DFT results

When an Au substitutional on Be (Au_Be) in α-beryllium oxide is calculated with DD-RSH-CAM (remark: this method missed its lab check on levels), the zero phonon line (electron capture at charge 0) is 7.02 eV, the relaxation energy (electron capture at charge 0) is 1.32 eV, the mean phonon energy (electron capture at charge 0) is 96 meV, the lower bound on the Huang Rhys factor (electron capture at charge 0) is 13.7, the classical barrier to nonradiative capture (electron capture at charge 0) is 6.17 eV and the emission peak if radiative (electron capture at charge 0) is 5.70 eV.

We ran DD-RSH-CAM on a N substitutional on Se (N_Se) in tetragonal ordered Mg0.5Zn0.5Se (#115) (chemically ordered alloy) (remark: a lower state may be missing; this method missed its lab check on levels) and found that its zero phonon line (electron capture at charge 0) is 2.80 eV, its relaxation energy (electron capture at charge 0) is 2.23 eV, its mean phonon energy (electron capture at charge 0) is 17 meV, its lower bound on the Huang Rhys factor (electron capture at charge 0) is 130.2 and its classical barrier to nonradiative capture (electron capture at charge 0) is 0.04 eV.

We ran DD-RSH-CAM on interstitial Fe (Fe_i) in cubic ordered Mg0.125Zn0.875Se (#216) (chemically ordered alloy) (remark: a lower state may be missing; this method missed its lab check on levels) and found that its zero phonon line (hole capture at charge +1) is 2.41 eV, its relaxation energy (hole capture at charge +1) is 0.71 eV, its mean phonon energy (hole capture at charge +1) is 22 meV, its lower bound on the Huang Rhys factor (hole capture at charge +1) is 31.5, its classical barrier to nonradiative capture (hole capture at charge +1) is 1.03 eV and its emission peak if radiative (hole capture at charge +1) is 1.71 eV.

When interstitial Ru (Ru_i) in rutile magnesium fluoride (#136) is calculated with DD-RSH-CAM (remark: a lower state may be missing; this method missed its lab check on levels), the zero phonon line (electron capture at charge +3) is 7.81 eV, the relaxation energy (electron capture at charge +3) is 1.87 eV, the emission peak if radiative (electron capture at charge +3) is 5.94 eV and the emission width at 300 K (electron capture at charge +3) is 0.86 eV.

We ran r2SCAN with HSE06 band edges on a C substitutional on Mg (C_Mg) in cubic ordered Mg0.25Zn0.75Se (#215) (chemically ordered alloy) (remark: a charge may not be stable) and found that its zero phonon line (hole capture at charge 0) is 1.38 eV.

We ran DD-RSH-CAM on a vanadium substitutional on Zr in zircon-type ZrSiO4 (remark: this method missed its lab check on levels) and found that its zero phonon line (electron capture at charge 0) is 5.49 eV, its relaxation energy (electron capture at charge 0) is 1.47 eV, its mean phonon energy (electron capture at charge 0) is 73 meV, its lower bound on the Huang Rhys factor (electron capture at charge 0) is 20.2, its classical barrier to nonradiative capture (electron capture at charge 0) is 2.75 eV and its emission peak if radiative (electron capture at charge 0) is 4.02 eV.

When interstitial Ni (Ni_i) in rhombohedral bismuth telluride (#166) is calculated with r2SCAN+rVV10 with HSE06 band edges (remark: a lower state may be missing; a charge may not be stable; this method missed its lab check on levels), the zero phonon line (hole capture at charge 0) is 0.44 eV, the relaxation energy (hole capture at charge 0) is 0.26 eV, the mean phonon energy (hole capture at charge 0) is 9 meV, the lower bound on the Huang Rhys factor (hole capture at charge 0) is 28.8 and the classical barrier to nonradiative capture (hole capture at charge 0) is 0.03 eV.

When interstitial W in InAl3P4 (P-43m) (an ordered alloy) is calculated with r2SCAN with HSE06 band edges (remark: a lower state may be missing), the zero phonon line (hole capture at charge 0) is 1.32 eV, the relaxation energy (hole capture at charge 0) is 0.18 eV, the mean phonon energy (hole capture at charge 0) is 38 meV, the lower bound on the Huang Rhys factor (hole capture at charge 0) is 4.6, the classical barrier to nonradiative capture (hole capture at charge 0) is 1.84 eV and the emission width at 300 K (hole capture at charge 0) is 0.24 eV.

We ran r2SCAN with HSE06 band edges + a polaron self-interaction correction on a Sb substitutional on C (Sb_C) in orthorhombic silicon carbodiimide nitride (Si2CN4) (#41) (remark: this method missed its lab check on levels) and found that its zero phonon line (electron capture at charge 0) is 3.39 eV, its relaxation energy (electron capture at charge 0) is 0.62 eV, its mean phonon energy (electron capture at charge 0) is 86 meV, its lower bound on the Huang Rhys factor (electron capture at charge 0) is 7.2, its classical barrier to nonradiative capture (electron capture at charge 0) is 3.11 eV and its emission width at 300 K (electron capture at charge 0) is 0.56 eV.

When an Ir substitutional on Mo (Ir_Mo) in 2H-molybdenum ditelluride is calculated with HSE06, the zero phonon line (hole capture at charge -1) is 0.82 eV, the relaxation energy (hole capture at charge -1) is 0.19 eV, the mean phonon energy (hole capture at charge -1) is 11 meV, the lower bound on the Huang Rhys factor (hole capture at charge -1) is 17.1, the classical barrier to nonradiative capture (hole capture at charge -1) is 0.50 eV and the emission peak if radiative (hole capture at charge -1) is 0.62 eV.

When a Zr substitutional on Al (Zr_Al) in normal spinel magnesium aluminate is calculated with DD-RSH-CAM (remark: this method missed its lab check on levels), the zero phonon line (hole capture at charge 0) is 7.12 eV, the relaxation energy (hole capture at charge 0) is 1.30 eV, the mean phonon energy (hole capture at charge 0) is 81 meV, the lower bound on the Huang Rhys factor (hole capture at charge 0) is 16.0, the classical barrier to nonradiative capture (hole capture at charge 0) is 6.48 eV and the emission peak if radiative (hole capture at charge 0) is 5.82 eV.

We ran DD-RSH-CAM on a P substitutional on Al (P_Al) in tetragonal ordered AlSb0.5As0.5 (#115) (chemically ordered alloy) and found that its zero phonon line (hole capture at charge 0) is 0.72 eV, its relaxation energy (hole capture at charge 0) is 0.18 eV, its mean phonon energy (hole capture at charge 0) is 28 meV, its lower bound on the Huang Rhys factor (hole capture at charge 0) is 6.3, its classical barrier to nonradiative capture (hole capture at charge 0) is 0.42 eV and its emission peak if radiative (hole capture at charge 0) is 0.55 eV.

When a Ba substitutional on In (Ba_In) in monoclinic ordered In0.125Al0.875N (#8) (chemically ordered alloy) is calculated with HSE06 (remark: not checked against measurements), the zero phonon line (electron capture at charge 0) is 2.79 eV, the relaxation energy (electron capture at charge 0) is 0.80 eV, the mean phonon energy (electron capture at charge 0) is 65 meV, the lower bound on the Huang Rhys factor (electron capture at charge 0) is 12.2, the classical barrier to nonradiative capture (electron capture at charge 0) is 1.24 eV and the emission peak if radiative (electron capture at charge 0) is 1.99 eV.

We ran HSE06 on an Au substitutional on Ga (Au_Ga) in zinc-blende gallium phosphide (#216) (remark: may be too deep) and found that its zero phonon line (hole capture at charge -2) is 1.14 eV, its relaxation energy (hole capture at charge -2) is 0.15 eV, its mean phonon energy (hole capture at charge -2) is 31 meV, its lower bound on the Huang Rhys factor (hole capture at charge -2) is 4.9, its classical barrier to nonradiative capture (hole capture at charge -2) is 1.59 eV and its emission peak if radiative (hole capture at charge -2) is 0.99 eV.

When a Cu substitutional on Mg (Cu_Mg) in cubic ordered Mg0.75Cd0.25Te (#215) (chemically ordered alloy) is calculated with HSE06 (remark: this method missed its lab check on levels), the zero phonon line (electron capture at charge 0) is 2.03 eV, the relaxation energy (electron capture at charge 0) is 0.23 eV, the mean phonon energy (electron capture at charge 0) is 22 meV, the lower bound on the Huang Rhys factor (electron capture at charge 0) is 10.4, the classical barrier to nonradiative capture (electron capture at charge 0) is 3.58 eV and the emission peak if radiative (electron capture at charge 0) is 1.80 eV.

When a K substitutional on Al (K_Al) in cubic ordered Ga0.75Al0.25P (#215) (chemically ordered alloy) is calculated with HSE06, the zero phonon line (hole capture at charge -2) is 1.24 eV, the relaxation energy (hole capture at charge -2) is 0.18 eV, the mean phonon energy (hole capture at charge -2) is 30 meV, the lower bound on the Huang Rhys factor (hole capture at charge -2) is 5.9, the classical barrier to nonradiative capture (hole capture at charge -2) is 1.61 eV and the emission peak if radiative (hole capture at charge -2) is 1.06 eV.